{"formula": "KNaHfS3", "sg": "C2/m", "xc": "r2SCAN", "electrons per atom (filled shells, K 3p)": 6.0, "band centre from the valence band top (filled shells, K 3p) [eV]": -12.86, "electrons per atom (filled shells, Hf 5d)": 2.5, "electrons per atom (filled shells, S 3p)": 4.9, "band centre from the valence band top (filled shells, S 3p) [eV]": -1.71}
{"formula": "Cs2BeBr4", "sg": "P2_1/m", "xc": "r2SCAN+rVV10", "electrons per atom (filled shells, Cs 5p)": 6.0, "band centre from the valence band top (filled shells, Cs 5p) [eV]": -6.64, "electrons per atom (filled shells, Br 4p)": 5.5, "band centre from the valence band top (filled shells, Br 4p) [eV]": -1.22}
{"formula": "TaFeAs", "sg": "F-43m", "xc": "r2SCAN", "electrons per atom (filled shells, As 4p)": 3.7, "band centre from the valence band top (filled shells, As 4p) [eV]": -4.47}
{"formula": "Ac2ZrP2N6", "sg": "R-3m", "xc": "r2SCAN", "electrons per atom (filled shells, P 3p)": 1.6, "band centre from the valence band top (filled shells, P 3p) [eV]": -5.72, "electrons per atom (filled shells, N 2p)": 4.2, "band centre from the valence band top (filled shells, N 2p) [eV]": -3.16}
{"formula": "BiMnRhO6", "sg": "P4_2nm", "xc": "r2SCAN+U", "electrons per atom (filled shells, Rh 4d)": 7.0, "band centre from the Fermi level (filled shells, Rh 4d) [eV]": -3.06, "electrons per atom (filled shells, O 2p)": 4.9, "band centre from the Fermi level (filled shells, O 2p) [eV]": -3.97}
{"formula": "Y4PdPt3", "sg": "Pm", "xc": "r2SCAN", "electrons per atom (filled shells, Y 4d)": 2.0, "band centre from the Fermi level (filled shells, Y 4d) [eV]": -2.62, "electrons per atom (filled shells, Pd 4d)": 9.3, "band centre from the Fermi level (filled shells, Pd 4d) [eV]": -3.33, "electrons per atom (filled shells, Pt 5d)": 9.0, "band centre from the Fermi level (filled shells, Pt 5d) [eV]": -3.46}
{"formula": "LaZnInSe3", "sg": "Cmcm", "xc": "r2SCAN+rVV10", "electrons per atom (filled shells, La 5d)": 1.8, "electrons per atom (filled shells, La 4f)": 0.2, "band centre from the valence band top (filled shells, La 4f) [eV]": -1.57, "electrons per atom (filled shells, Zn 3d)": 10, "band centre from the valence band top (filled shells, Zn 3d) [eV]": -7.06, "electrons per atom (filled shells, In 5s)": 1.9}
{"formula": "BaVO3Cl", "sg": "Pnma", "xc": "r2SCAN", "electrons per atom (filled shells, Cl 3p)": 5.8, "band centre from the valence band top (filled shells, Cl 3p) [eV]": -0.68}